{"formula": "HfO2 (hafnium oxide)", "sg": "Pca2_1", "case": "complex of C replacing O and an O-site vacancy, charge state +2, 3-fold coordinated O site, C1 symmetry", "xc": "RPBE at r2SCAN's lattice", "C–O bond length at the defect [Å]": 1.516}